DFT results

Q: What does PBE+D3(BJ) give for monoclinic AgNbP₂Se₆ in C2?
A: The average nearest-neighbor distance at the 6-coordinate Nb site is 2.612 Å.

Q: What does DFT (r2SCAN) give for Pb3ZrTi2O9 in Pmm2 (+1% biaxial strain in the (001) plane)?
A: The strain energy Es is 1.428 meV/atom and the mean in-plane stress (negative in compression) is 1.763 GPa.

Q: What does DFT-PBE give for monoclinic GeO₆PbW in P2 (under an applied pressure of 0.5 GPa)?
A: The me* is 1.64 m₀.

Task: estimate the HSEsol result for a two-dimensional structure of BiSbTe₃ (+1.6% equibiaxial in-plane strain) (remark: doubtful).
Answer: electron affinity χ 4.65 eV

Q: What does DFT-PBE give for tetragonal AgCo₂Ni in P4mm?
A: The formation energy from the elements is 0.19 eV/atom.

Task: estimate the SevenNet-0+D3(BJ) (machine-learned potential) result for LaBiGa2O6 in R3.
Answer: formation energy from the elements -2.21 eV/atom

Q: What does DFT-PBEsol give for NaCl-type HV?
A: The cell volume per atom is 7.4 Å³/atom.

Task: estimate the DFT-PBE result for HfTiVN3 in C2/c.
Answer: formation energy from the elements -1.47 eV/atom

Q: What does PBE0 give for rhombohedral Bi₂FeLuO₆ in R3?
A: The net magnetic moment μ is 0.50 μB/atom.

Q: What does DFT-PBEsol give for monoclinic MoO₆W in Pm?
A: The computed energy gap is 1.37 eV.

Task: estimate the HSEsol result for monoclinic MoO₈Ta₂V in Cm (+1% biaxial strain in (001), no Poisson relaxation).
Answer: maximum spin magnetic moment on a single atom 1.740 μB

Q: What does DFT-PBE give for orthorhombic Al₇Co₄Ir in Pmmm ((001) plane strained biaxially by +1%)?
A: The cell volume per atom is 15.2 Å³/atom.